Simulation summary

At the SevenNet-l3i5 (machine-learned potential) level, Co2Ag2Cu intermetallic in R3m, #160 shows a G_Hill of 48.06 GPa, an aggregate Young's modulus Y (VRH) of 130.0 GPa, a second-order elastic constant C11 of 241.2 GPa, a second-order elastic constant C12 of 123.0 GPa, a second-order elastic constant C13 of 85.59 GPa and a second-order elastic constant C33 of 251.0 GPa. At the MACE-MPA-0 (machine-learned potential) level, substitutional vanadium on the zinc site (site 2 of 2) in cadmium zinc telluride (Cd2ZnTe3) in P1, #1 (1 in 4) shows a substitution energy of 1.50 eV. At the optPBE-vdW level, Li substituting for Cu in Ni2CuBi4 in P21/m (1 in 4) shows a density of states within about 0.4 eV of the Fermi energy of 0.408 states/eV per atom. At the GGA-PBEsol level, Bi1 Ge1 Na1 Te3(11-20) in P3m1, #156 (4.3 Å film) shows an E_vac − E_VBM of 4.61 eV. According to v2-sregTM, a neutral nickel antisite on the magnesium site in magnesium nickel phosphide (MgNi4P2) in P4_2/mnm, #136 (28-atom cell) has a density of states within about 0.4 eV of the Fermi energy of 0.572 states/eV per atom. According to mBJ, a neutral zinc vacancy defect (site 2 of 5) in magnesium zinc oxide (MgZn5O6) in Pm, #6 (24-atom cell) has a calculated widest band gap in the vicinity of the Fermi level of 2.151 eV and a calculated HOMO-LUMO gap of 0.284 eV. At the HSE level, Hg1 S1 Te4 Zn4(11-20) in R3m, #160 (8.5 Å film) shows a calculated E_g of 2.22 eV. According to r2SCAN+rVV10, substitutional bromine on the selenium site (3-fold site) in Sb8 Se3 in C2/m, #12 (1 in 9) has a density of states within about 0.4 eV of the Fermi energy of 0.239 states/eV per atom.